DFT results

Au₂B₂La (space group I4/mmm), using the LaCo₂B₂ cell parameters / r2SCAN+rVV10 / bulk resistivity × MFP, c direction 9.132 10⁻¹⁶ Ω m²
AgAl₄ (space group I4/mmm) / DFT-PBEsol / bulk resistivity × MFP, c direction 10.07 10⁻¹⁶ Ω m²
barium (Ba) (space group I4/mmm) / DFT-PBEsol / bulk resistivity × MFP, c direction 22.98 10⁻¹⁶ Ω m² / total energy with respect to the body-centered cubic phase 0.28 meV per atom
CaCu5-type YCu5 (space group P6/mmm) / DFT-r2SCAN / bulk resistivity × MFP, c direction 6.178 10⁻¹⁶ Ω m²
ditantalum silicide (Ta₂Si) (space group I4/mcm), pressurized to 8 GPa / DFT-r2SCAN / bulk resistivity × MFP, c direction 15.02 10⁻¹⁶ Ω m²
Ti2NbCN2 (space group I4mm) / DFT-r2SCAN / bulk resistivity × MFP, c direction 21.29 10⁻¹⁶ Ω m²
C₂HfNb (space group P6̄m2) / DFT-PBEsol / bulk resistivity × MFP, c direction 12.39 10⁻¹⁶ Ω m²
CoRuAl2 (space group P4/mmm), 1 + 1 superlattice / DFT (LDA) / bulk resistivity × MFP, c direction 10.28 10⁻¹⁶ Ω m²
NaAg2 (space group Fd-3m), +0.5% biaxial strain in the (001) plane / DFT-PBEsol / bulk resistivity × MFP, c direction 13.75 10⁻¹⁶ Ω m² / E_strain 0.265 meV per atom / average in-plane stress (tensile positive) 0.410 GPa
Ta₂W₃ (space group R3̄m) / DFT-r2SCAN / bulk resistivity × MFP, c direction 13.16 10⁻¹⁶ Ω m²
TiCu (space group P3m1) / DFT-r2SCAN / bulk resistivity × MFP, c direction 44.66 10⁻¹⁶ Ω m²
CuRuTi₂ (space group P4mm) / DFT-r2SCAN / bulk resistivity × MFP, c direction 9.378 10⁻¹⁶ Ω m²
iridium oxide (IrO₂) (space group P4₂/mnm), +1.6% isotropic strain within the (001) plane / DFT-PBEsol / bulk resistivity × MFP, c direction 16.20 10⁻¹⁶ Ω m² / E_strain 7.630 meV per atom / average in-plane stress (tensile positive) 7.035 GPa
IrZr₂ (space group I4/mcm) / DFT-r2SCAN / bulk resistivity × MFP, c direction 14.21 10⁻¹⁶ Ω m²
AuCu3-type YIn3 (space group Pm-3m), -4.5% biaxial strain in the (001) plane, other dimensions held / DFT-r2SCAN / bulk resistivity × MFP, c direction 12.83 10⁻¹⁶ Ω m² / E_strain 53.31 meV per atom / average in-plane stress (tensile positive) -8.287 GPa
Cu₂TaTi (space group P6̄m2) / DFT-PBEsol / bulk resistivity × MFP, c direction 8.995 10⁻¹⁶ Ω m²